DFT results

## rhombohedral ZnInGaO4 in #160, Fe substituting for Zn, ordered structure, charge state +2, 4 unpaired electrons, phonon-carrier scattering neglected, defect concentration 1×10²⁰ cm⁻³, T = 300 K, RTA
HSE06 (partly with r²SCAN force constants) + T-matrix and Boltzmann transport results
remark: the same calculation in r2SCAN missed its lab check on dopants that give free carriers; the defect's scattering is probably a little low; leaves out scattering by the defect's spin or reorientation; the real, disordered material conducts heat much less well
phonon frequency (below which 50% of the heat is carried): 1.5 THz
phonon mean free path (below which 50% of the heat is carried): 240 nm

## clean (110) surface of tungsten, Mo(CO)6 adsorbed on a full inhibitor layer of pyridine (bound by pyridine → C5H4N* + ½ H2; 4.7 per nm²), less one molecule per cell,, 1.48 nm² surface unit cell
transition-state theory on rev-vdW-DF2//r²SCAN+rVV10 results
remark: not checked against measurements; with estimated vibrations
Arrhenius activation energy of molecular desorption (250 °C): 0.61 eV
log10 of the rate constant of molecular desorption in s⁻¹ (150 °C): 9.2
log10 of the rate constant of molecular desorption in s⁻¹ (250 °C): 10.6
log10 of the rate constant of molecular desorption in s⁻¹ (350 °C): 11.5

## the aqueous reaction Si(OH)2(OSiH3)(CH=CH2) + H3PO4 → Si(OH)2(CH=CH2)(OP(O)(OH)2) + SiH3(OH), undissociated molecules at 1 mol/L in pure water, no explicit solvent
LC-ωPBE-D3(BJ)/SMD//B3LYP-D4 results
remark: checked against only a few measurements
Gibbs energy of reaction at 25 °C: 9.4 kJ/mol

## fluorinated rutile SnO2(110) surface with F coverage of 9.3 nm⁻², reaction Sn* + 4 F* + 3 Sn(acac)2(g) → Sn vacancy + SnF(acac)3(g) + 3 SnF(acac)(g) at a top Sn atom (originally bonded to 5 O and 1 F), surface unit cell of 1.29 nm²
HSE06-D3(BJ)//r²SCAN+rVV10 results
remark: r2SCAN+rVV10 missed its lab check on which materials etch; sensitive to the slab's thickness
overall reaction energy per atom removed: 4.86 eV

## indium gallium oxide (amorphous, 1 In per 2 Ga), O atom (bonded to 1 In and 2 Ga at 1.89 to 2.05 Å), pristine, quenched model 2
HSE06 on r²SCAN geometries results
remark: such values missed their lab check; a learned potential made the glass
quadrupole coupling C_Q of ¹⁷O: 5.11 MHz

## ring opening of SiF2O(SiH2O) (a cluster model for strained SiO2) by HF in water at the Si–O bond of SiF2-O, associative pathway, 3 additional explicit waters, etchant concentration 1 mol/L
ωB97M-V/SMD//B3LYP-D4 results
remark: this method missed its lab check; rough, as its top isn't a saddle
gas-phase electronic part of the Gibbs energy barrier at 25 °C: -22.3 kJ/mol
continuum solvation part of the Gibbs energy barrier at 25 °C: 6.9 kJ/mol
zero-point part of the Gibbs energy barrier at 25 °C: 2.6 kJ/mol
thermal enthalpy part of the Gibbs energy barrier at 25 °C: 2.7 kJ/mol
entropic (-TΔS) part of the Gibbs energy barrier at 25 °C: 43.1 kJ/mol

## (0001) graphite surface, one impact of a neutral 5 eV Ar atom, polar angle of incidence 60°, impact parameters of 1.79 Å and 1.37 Å with respect to two first-layer C atoms, surface temperature 0 K, depth counted downward from the top host atom
r²SCAN molecular dynamics results
remark: the total energy wasn't well conserved; one trajectory, not a mean
gain in potential energy (at 223.5 fs): 0.15 eV

## aqueous cleavage of the Si-O bond of Si(OH)2(O⁻)-OSiH3 (a cluster model of SiO2 in an alkali) by HF with H3O⁺, associative reaction path, 1 M etchant as a preformed complex, 3 added explicit waters
r²SCAN-D4/SMD//B3LYP-D4 results
remark: this method missed its lab check; the change with temperature is unreliable
log10 of the Eyring rate per bond in s⁻¹ (80 °C, 1 mol/L of preassociated etchant): 7.4